Computed values

According to r2SCAN+rVV10, wurtzite GaN with Mg on 18.8% of the cation sites and compensating vacancies on 6.25% of the N sites (stress-free, one quasi-random Ga39Mg9N45 cell, single domain) (remark: this method missed its lab check) has a piezoelectric charge constant d33 of 4.4 pm/V, a piezoelectric charge constant d31 of -2.1 pm/V, a piezoelectric charge constant d15 of -4.4 pm/V and a thin-film piezoelectric coefficient d33,f along c, substrate-clamped of 3.19 pm/V. At the DFT-r2SCAN level, wurtzite AlN with Mg on 12.5% of the cation sites and Hf on 12.5% of the cation sites, with the dopants confined to every second basal plane (stress-free, Al36Mg6Hf6N48 cell, single domain) (remark: the same calculation in r2SCAN+rVV10 missed its lab check) shows a piezoelectric charge constant d33 of 8.6 pm/V, a piezoelectric charge constant d31 of -3.4 pm/V, a piezoelectric charge constant d15 of -3.4 pm/V and a thin-film piezoelectric coefficient d33,f along c, substrate-clamped of 5.87 pm/V. According to DFT-r2SCAN, polar orthorhombic (Pca21) Hf0.5Zr0.5O2 with Ni on 6.25% of the cation sites and compensating vacancies on 3.12% of the O sites (stress-free, one quasi-random Hf15Zr15Ni2O62 cell, single domain, axis 1 the long one and 3 along the polarization as counted from fluorite) (remark: not checked against measurements) has a piezoelectric charge constant d33 of -0.6 pm/V, a piezoelectric charge constant d31 of -2.1 pm/V, a piezoelectric charge constant d32 of -2.2 pm/V, a piezoelectric charge constant d15 of -1.4 pm/V, a piezoelectric charge constant d24 of 8.8 pm/V and a thin-film piezoelectric coefficient d33,f along c, substrate-clamped of -1.95 pm/V. According to DFT-r2SCAN, polar orthorhombic (Pca21) Hf0.5Zr0.5O2 with Mg on 6.25% of the cation sites and compensating vacancies on 3.12% of the O sites (stress-free, one quasi-random Hf15Zr15Mg2O62 cell, single domain, axis 1 the long one and 3 along the polarization as counted from fluorite) (remark: not checked against measurements) has a piezoelectric charge constant d33 of -0.6 pm/V, a piezoelectric charge constant d31 of -1.8 pm/V, a piezoelectric charge constant d32 of -2.2 pm/V, a piezoelectric charge constant d15 of -0.7 pm/V, a piezoelectric charge constant d24 of 9.1 pm/V and a thin-film piezoelectric coefficient d33,f along c, substrate-clamped of -1.78 pm/V. According to DFT (LDA), polar orthorhombic (Pca21) ZrO2 with Lu on 12.5% of the cation sites and compensating vacancies on 3.12% of the O sites (stress-free, one quasi-random Zr28Lu4O62 cell, single domain, axis 1 the long one and 3 along the polarization as counted from fluorite) (remark: not checked against measurements; the polar phase is strongly distorted; uncertain, as one strain is very soft; functionals disagree widely; the atoms moved further after the cell was relaxed, which leaves some stress) has a piezoelectric charge constant d33 of 8.8 pm/V. At the DFT (LDA) level, wurtzite ZnO with Mg on 50% of the cation sites (stress-free, one quasi-random Zn24Mg24O48 cell, single domain) (remark: the same calculation in r2SCAN+rVV10 missed its lab check) shows a piezoelectric charge constant d33 of 17.7 pm/V, a piezoelectric charge constant d31 of -7.9 pm/V, a piezoelectric charge constant d15 of -10.6 pm/V and a thin-film piezoelectric coefficient d33,f along c, substrate-clamped of 8.30 pm/V. According to DFT-r2SCAN, Ga-doped wurtzite ZnO with Ga on 4.17% of cation sites and charge-compensating vacancies on 2.08% of cation sites (stress-free, one quasi-random Zn45Ga2O48 cell, single domain) (remark: the same calculation in r2SCAN+rVV10 missed its lab check) has a piezoelectric charge constant d33 of 12.4 pm/V, a piezoelectric charge constant d31 of -6.3 pm/V, a piezoelectric charge constant d15 of -12.8 pm/V and a thin-film piezoelectric coefficient d33,f along c, substrate-clamped of 6.00 pm/V. At the r2SCAN+rVV10 level, polar orthorhombic (Pca21) Hf0.5Zr0.5O2 with Cd on 6.25% of the cation sites and compensating vacancies on 3.12% of the O sites (stress-free, one quasi-random Hf15Zr15Cd2O62 cell, single domain, axis 1 the long one and 3 along the polarization as counted from fluorite) (remark: not checked against measurements) shows a piezoelectric charge constant d33 of -1.7 pm/V, a piezoelectric charge constant d31 of -1.1 pm/V, a piezoelectric charge constant d32 of -3.1 pm/V, a piezoelectric charge constant d15 of -1.2 pm/V, a piezoelectric charge constant d24 of 7.2 pm/V and a thin-film piezoelectric coefficient d33,f along c, substrate-clamped of -3.16 pm/V. At the DFT-PBEsol level, Li-Hf co-doped wurtzite AlN with 12.5% Li and 25% Hf on the cation sites (stress-free, one quasi-random Al30Hf12Li6N48 cell, single domain) (remark: the same calculation in r2SCAN+rVV10 missed its lab check) shows a piezoelectric charge constant d33 of 63.4 pm/V, a piezoelectric charge constant d31 of -21.4 pm/V, a piezoelectric charge constant d15 of -1.9 pm/V and a thin-film piezoelectric coefficient d33,f along c, substrate-clamped of 25.71 pm/V. At the r2SCAN+rVV10 level, polar orthorhombic (Pca21) ZrO2 with In on 3.12% of the cation sites and Ta on 3.12% of the cation sites (stress-free, one quasi-random Zr30InTaO64 cell, single domain, axis 1 the long one and 3 along the polarization as counted from fluorite) (remark: not checked against measurements) shows a piezoelectric charge constant d33 of -2.6 pm/V, a piezoelectric charge constant d31 of -3.1 pm/V, a piezoelectric charge constant d32 of -2.9 pm/V, a piezoelectric charge constant d15 of -3.1 pm/V, a piezoelectric charge constant d24 of 8.3 pm/V and a thin-film piezoelectric coefficient d33,f along c, substrate-clamped of -4.50 pm/V. According to DFT-HSE06, polar orthorhombic (Pca21) HfO2 with Sm on 18.8% of the cation sites and compensating vacancies on 4.69% of the O sites (stress-free, one quasi-random Hf26Sm6O61 cell, single domain, axis 1 the long one and 3 along the polarization as counted from fluorite) (remark: not checked against measurements; the polar phase is strongly distorted) has a piezoelectric charge constant d33 of -1.1 pm/V, a piezoelectric charge constant d31 of -0.9 pm/V, a piezoelectric charge constant d32 of -0.5 pm/V, a piezoelectric charge constant d15 of 2.2 pm/V, a piezoelectric charge constant d24 of 6.9 pm/V and a thin-film piezoelectric coefficient d33,f along c, substrate-clamped of -1.38 pm/V. According to DFT-PBEsol, polar orthorhombic (Pca21) HfO2 with Y on 6.25% of the cation sites and Nb on 6.25% of the cation sites (stress-free, one quasi-random Hf28Y2Nb2O64 cell, single domain, axis 1 the long one and 3 along the polarization as counted from fluorite) (remark: not checked against measurements) has a piezoelectric charge constant d33 of -2.1 pm/V, a piezoelectric charge constant d31 of -3.1 pm/V, a piezoelectric charge constant d32 of -1.9 pm/V, a piezoelectric charge constant d15 of -2.7 pm/V, a piezoelectric charge constant d24 of 8.4 pm/V and a thin-film piezoelectric coefficient d33,f along c, substrate-clamped of -3.68 pm/V. According to DFT-PBEsol, wurtzite AlN containing 4.17 at.% lanthanum relative to total cations (stress-free, one quasi-random Al46La2N48 cell, single domain) (remark: the same calculation in r2SCAN+rVV10 missed its lab check) has a piezoelectric charge constant d33 of 6.8 pm/V, a piezoelectric charge constant d31 of -2.8 pm/V, a piezoelectric charge constant d15 of -4.5 pm/V and a thin-film piezoelectric coefficient d33,f along c, substrate-clamped of 4.95 pm/V. According to r2SCAN+rVV10, wurtzite Al0.75Sc0.25N containing 50 at.% gallium relative to total cations (stress-free, one quasi-random Ga24Sc12Al12N48 cell, single domain) (remark: this method missed its lab check) has a piezoelectric charge constant d33 of 9.9 pm/V, a piezoelectric charge constant d31 of -4.0 pm/V, a piezoelectric charge constant d15 of -3.2 pm/V and a thin-film piezoelectric coefficient d33,f along c, substrate-clamped of 6.29 pm/V. According to DFT-PBEsol, polar orthorhombic (Pca21) HfO2 with Al on 3.12% of the cation sites and V on 3.12% of the cation sites (stress-free, one quasi-random Hf30AlVO64 cell, single domain, axis 1 the long one and 3 along the polarization as counted from fluorite) (remark: not checked against measurements) has a piezoelectric charge constant d33 of -1.6 pm/V, a piezoelectric charge constant d31 of -7.1 pm/V, a piezoelectric charge constant d32 of -1.6 pm/V, a piezoelectric charge constant d15 of -6.0 pm/V, a piezoelectric charge constant d24 of 10.5 pm/V and a thin-film piezoelectric coefficient d33,f along c, substrate-clamped of -3.99 pm/V. At the DFT-HSE06 level, Li-V co-doped wurtzite AlN with 16.7% Li and 16.7% V on the cation sites (stress-free, one quasi-random Al32Li8V8N48 cell, single domain) (remark: the same calculation in r2SCAN+rVV10 missed its lab check; only r2SCAN+rVV10 found the lowest electronic state) shows a piezoelectric charge constant d33 of 20.2 pm/V, a piezoelectric charge constant d31 of -5.4 pm/V, a piezoelectric charge constant d15 of -3.0 pm/V and a thin-film piezoelectric coefficient d33,f along c, substrate-clamped of 14.41 pm/V. At the DFT-HSE06 level, wurtzite Zn0.67Mg0.33O with S on 4.17% of the anion sites (stress-free, one quasi-random Zn32Mg16O46S2 cell, single domain) (remark: the same calculation in r2SCAN+rVV10 missed its lab check) shows a piezoelectric charge constant d33 of 12.5 pm/V, a piezoelectric charge constant d31 of -5.7 pm/V, a piezoelectric charge constant d15 of -8.9 pm/V and a thin-film piezoelectric coefficient d33,f along c, substrate-clamped of 6.85 pm/V. According to DFT (LDA), wurtzite AlN with Sc on 41.7% of the cation sites, with the dopants filling whole columns along c (stress-free, Al28Sc20N48 cell, single domain) has a piezoelectric charge constant d33 of 64.6 pm/V, a piezoelectric charge constant d31 of -21.8 pm/V, a piezoelectric charge constant d15 of -2.1 pm/V and a thin-film piezoelectric coefficient d33,f along c, substrate-clamped of 22.99 pm/V. According to DFT-PBEsol, polar orthorhombic (Pca21) Hf0.5Zr0.5O2 with Bi on 18.8% of the cation sites and compensating vacancies on 4.69% of the O sites (stress-free, one quasi-random Hf13Zr13Bi6O61 cell, single domain, axis 1 the long one and 3 along the polarization as counted from fluorite) (remark: not checked against measurements; the polar phase is strongly distorted; uncertain, as one strain is very soft) has a piezoelectric charge constant d33 of 3.4 pm/V, a piezoelectric charge constant d31 of 1.8 pm/V, a piezoelectric charge constant d32 of -10.3 pm/V, a piezoelectric charge constant d15 of -0.7 pm/V and a piezoelectric charge constant d24 of 8.3 pm/V. According to DFT-HSE06, wurtzite GaN containing 58.3 at.% scandium relative to total cations (stress-free, one quasi-random Sc28Ga20N48 cell, single domain) (remark: the same calculation in r2SCAN+rVV10 missed its lab check; uncertain, as one strain is very soft) has a piezoelectric charge constant d33 of 152.1 pm/V, a piezoelectric charge constant d31 of -49.5 pm/V and a piezoelectric charge constant d15 of -1.2 pm/V. According to DFT-r2SCAN, polar orthorhombic (Pca21) ZrO2 with In on 12.5% of the cation sites and Nb on 12.5% of the cation sites (stress-free, one quasi-random Zr24In4Nb4O64 cell, single domain, axis 1 the long one and 3 along the polarization as counted from fluorite) (remark: not checked against measurements) has a piezoelectric charge constant d33 of -2.4 pm/V, a piezoelectric charge constant d31 of -11.3 pm/V, a piezoelectric charge constant d32 of -2.5 pm/V, a piezoelectric charge constant d15 of -7.0 pm/V, a piezoelectric charge constant d24 of 8.9 pm/V and a thin-film piezoelectric coefficient d33,f along c, substrate-clamped of -5.38 pm/V. At the DFT-HSE06 level, Y,F-codoped polar orthorhombic ZrO2 (Pca2₁) with Y on 3.12% of cation sites and F on 1.56% of anion sites (stress-free, one quasi-random Zr31YO63F cell, single domain, axis 1 the long one and 3 along the polarization as counted from fluorite) (remark: not checked against measurements) shows a piezoelectric charge constant d33 of -1.6 pm/V, a piezoelectric charge constant d31 of -4.2 pm/V, a piezoelectric charge constant d32 of -2.5 pm/V, a piezoelectric charge constant d15 of -4.0 pm/V, a piezoelectric charge constant d24 of 7.2 pm/V and a thin-film piezoelectric coefficient d33,f along c, substrate-clamped of -3.46 pm/V. At the DFT (LDA) level, Zn-Ge co-doped wurtzite GaN with 8.33% Zn and 8.33% Ge on the cation sites (stress-free, one quasi-random Ga40Zn4Ge4N48 cell, single domain) (remark: the same calculation in r2SCAN+rVV10 missed its lab check) shows a piezoelectric charge constant d33 of 2.8 pm/V, a piezoelectric charge constant d31 of -1.5 pm/V, a piezoelectric charge constant d15 of -3.4 pm/V and a thin-film piezoelectric coefficient d33,f along c, substrate-clamped of 2.00 pm/V. At the DFT-PBEsol level, Mg-Ta co-doped wurtzite GaN with 16.7% Mg and 8.33% Ta on the cation sites (stress-free, one quasi-random Ga36Mg8Ta4N48 cell, single domain) (remark: the same calculation in r2SCAN+rVV10 missed its lab check) shows a piezoelectric charge constant d33 of 5.0 pm/V, a piezoelectric charge constant d31 of -2.2 pm/V, a piezoelectric charge constant d15 of -3.4 pm/V and a thin-film piezoelectric coefficient d33,f along c, substrate-clamped of 3.55 pm/V. According to r2SCAN+rVV10, Li-P co-doped wurtzite AlN with 16.7% Li and 16.7% P on the cation sites (stress-free, one quasi-random Al32Li8P8N48 cell, single domain) (remark: this method missed its lab check) has a piezoelectric charge constant d33 of 8.1 pm/V, a piezoelectric charge constant d31 of -2.3 pm/V, a piezoelectric charge constant d15 of -1.5 pm/V and a thin-film piezoelectric coefficient d33,f along c, substrate-clamped of 6.51 pm/V. At the r2SCAN+rVV10 level, wurtzite ZnO containing 33.3 at.% calcium relative to total cations (stress-free, one quasi-random Zn32Ca16O48 cell, single domain) (remark: this method missed its lab check) shows a piezoelectric charge constant d33 of 50.5 pm/V, a piezoelectric charge constant d31 of -20.9 pm/V, a piezoelectric charge constant d15 of -12.2 pm/V and a thin-film piezoelectric coefficient d33,f along c, substrate-clamped of 15.60 pm/V. According to DFT-r2SCAN, polar orthorhombic (Pca21) HfO2 with Co on 9.38% of the cation sites and compensating vacancies on 4.69% of the O sites (stress-free, one quasi-random Hf29Co3O61 cell, single domain, axis 1 the long one and 3 along the polarization as counted from fluorite) (remark: not checked against measurements) has a piezoelectric charge constant d33 of -1.5 pm/V, a piezoelectric charge constant d31 of -0.1 pm/V, a piezoelectric charge constant d32 of -1.9 pm/V, a piezoelectric charge constant d15 of 1.6 pm/V, a piezoelectric charge constant d24 of 12.2 pm/V and a thin-film piezoelectric coefficient d33,f along c, substrate-clamped of -2.21 pm/V. According to DFT (LDA), La,F-codoped polar orthorhombic Hf0.5Zr0.5O2 (Pca2₁) with La on 3.12% of cation sites and F on 1.56% of anion sites (stress-free, one quasi-random Zr16Hf15LaO63F cell, single domain, axis 1 the long one and 3 along the polarization as counted from fluorite) (remark: not checked against measurements) has a piezoelectric charge constant d33 of -3.3 pm/V, a piezoelectric charge constant d31 of -1.2 pm/V, a piezoelectric charge constant d32 of -2.1 pm/V, a piezoelectric charge constant d15 of -1.9 pm/V, a piezoelectric charge constant d24 of 8.6 pm/V and a thin-film piezoelectric coefficient d33,f along c, substrate-clamped of -4.49 pm/V. According to DFT-PBEsol, polar orthorhombic (Pca21) Hf0.5Zr0.5O2 with Be on 9.38% of the cation sites and compensating vacancies on 4.69% of the O sites (stress-free, one quasi-random Zr15Hf14Be3O61 cell, single domain, axis 1 the long one and 3 along the polarization as counted from fluorite) (remark: not checked against measurements) has a piezoelectric charge constant d33 of -0.8 pm/V, a piezoelectric charge constant d31 of -1.8 pm/V, a piezoelectric charge constant d32 of -1.7 pm/V, a piezoelectric charge constant d15 of -0.6 pm/V, a piezoelectric charge constant d24 of 6.9 pm/V and a thin-film piezoelectric coefficient d33,f along c, substrate-clamped of -1.98 pm/V. At the r2SCAN+rVV10 level, wurtzite Zn0.67Mg0.33O containing 4.17 at.% strontium relative to total cations (stress-free, one quasi-random Zn30Mg16Sr2O48 cell, single domain) (remark: this method missed its lab check) shows a piezoelectric charge constant d33 of 18.1 pm/V, a piezoelectric charge constant d31 of -8.1 pm/V, a piezoelectric charge constant d15 of -12.0 pm/V and a thin-film piezoelectric coefficient d33,f along c, substrate-clamped of 8.45 pm/V. According to DFT-PBEsol, tellurium-doped Hf0.5Zr0.5O2 in the polar Pca2_1 phase, Te on 12.5% of cation sites (stress-free, one quasi-random Hf14Zr14Te4O64 cell, single domain, axis 1 the long one and 3 along the polarization as counted from fluorite) (remark: not checked against measurements; functionals disagree widely) has a piezoelectric charge constant d33 of -0.7 pm/V and a thin-film piezoelectric coefficient d33,f along c, substrate-clamped of -2.46 pm/V. According to DFT-PBEsol, polar orthorhombic (Pca21) HfO2 with Zr on 50% of the cation sites, with the dopants filling adjacent cation planes in turn, normal to the polar phase's c axis (stress-free, Hf16Zr16O64 cell, single domain, axis 1 the long one and 3 along the polarization as counted from fluorite) (remark: not checked against measurements) has a piezoelectric charge constant d33 of -2.3 pm/V, a piezoelectric charge constant d31 of -2.4 pm/V, a piezoelectric charge constant d32 of -2.4 pm/V, a piezoelectric charge constant d15 of -2.7 pm/V, a piezoelectric charge constant d24 of 8.5 pm/V and a thin-film piezoelectric coefficient d33,f along c, substrate-clamped of -3.81 pm/V.